BaZn6Pd7F42 (space group R-3) by r2SCAN0 -> formation enthalpy -2.03 eV per atom
tetragonal Ti3Bi4O12 by hybrid DFT (HSE06) -> formation enthalpy -2.06 eV per atom
low-temperature orthorhombic NiLa2O4 by r2SCAN+U -> density ρ 6.96 g/cm^3, signed distance to the hull of all other phases (positive above) 10 meV per atom; vs experiment: NiLa2O4 (Fmmm): density = 7.02 g/cm³ (powder, 298 K, from literature cell parameters, X-ray density)
cubic Pd6La4O19 (space group I23, #197), (301) facet by DFT (r2SCAN) -> specific surface energy 1.37 J m⁻²
tetragonal MnSi (space group P4/mmm, #123) by DFT (r2SCAN) -> density ρ 6.20 g/cm^3, signed distance to the hull of all other phases (positive above) 166 meV per atom, atomization energy per atom 4.11 eV per atom, total density of states (TDOS) at EF 0.51 per eV per atom; vs experiment: MnSi (cubic, P213): density = 5.85 g/cm³ (theoretical density)
hexagonal ZnY5Sb3 (space group P63/mcm, #193) by r2SCAN+rVV10 -> largest site-resolved magnetic moment 0.33 Bohr magnetons, volume magnetization μ0M 0.12 T, spin polarization ratio at the Fermi energy (absolute value) 1 %
Ti13Nb2Al3Sb9 (space group P63/mcm) by DFT (r2SCAN) -> density ρ 6.79 g/cm^3, signed distance to the hull of all other phases (positive above) 26 meV per atom, atomization energy per atom 4.50 eV per atom, total density of states (TDOS) at EF 0.64 per eV per atom
α-AlAsO4 by DFT (r2SCAN) -> modulus of rigidity (G) 27 GPa, Young's modulus 64 GPa
orthorhombic La3SrSi4 (space group Imm2, #44) by r2SCAN+rVV10 -> volume 26.0 A^3/atom
GeTeO5 (space group P21/c) by DFT (r2SCAN) -> magnetization M 0.00 μ_B/atom
Sc4Co2GaGe (space group P4/mmm), (100) surface by DFT (r2SCAN) (remark: on the Sc2CoGa side of (100), C next to Sc, H to Co and Sc) -> r²SCAN barrier height Eb for dissociative chemisorption of gaseous CH4 0.39 eV, DFT-r2SCAN transition-state energy for bond cleavage in CH4 0.39 eV
orthorhombic Zr2Cr2GeO12 (space group Pbcn, #60) by DFT (r2SCAN) -> volume 16.8 A^3/atom
monoclinic ScBiSr2O6 (space group P21/c, #14), neutral O vacancy by DFT (r2SCAN) -> net moment change per monovacancy (ΔM_vac) 0.00 Bohr magnetons
GdAlO3 (space group Pnma) by DFT (r2SCAN) -> density ρ 6.00 g/cm^3, signed distance to the hull of all other phases (positive above) 135 meV per atom, atomization energy per atom 6.67 eV per atom; vs experiment: GdAlO3 (perovskite, Pnma): density = 7.44 g/cm³
TaPt2 (space group Cmcm), (001) surface by DFT (r2SCAN) -> E_vac − EF 4.92 eV
triclinic VTa7Ni4O24 (space group P1, #1) by r2SCAN+U -> volume 11.2 A^3/atom
monoclinic AlBeAgSe3 (space group P21, #4) by r2SCAN+rVV10 -> magnetization M 0.00 μ_B/atom
Rh5In6 (space group Immm) by DFT (r2SCAN) -> volume 17.6 A^3/atom
orthorhombic TlIn3O8H5F (space group Pmn21, #31) by HSE06+D3 -> calculated band-gap energy 2.49 eV
cubic Ir2Lu4N (space group Fd-3m, #227) by DFT (r2SCAN) -> formation enthalpy -1.12 eV per atom
monoclinic Cd2Sb3I (space group C2/c, #15) by r2SCAN+rVV10 -> ionisation energy of a hydrogen-like donor 15.3 meV, orbit radius of a donor electron in the hydrogenic model 29.0 Å, static relative permittivity εr screening a point charge 16.1
triclinic V7TiMnAg7O8F32 (space group P1, #1) by DFT (r2SCAN) -> volume 13.0 A^3/atom
orthorhombic perovskite MnCaO3, (120) facet by DFT (r2SCAN) -> specific surface energy 1.52 J m⁻²
Co3Al2O6 (space group C2/m) by r2SCAN+U -> volume 9.5 A^3/atom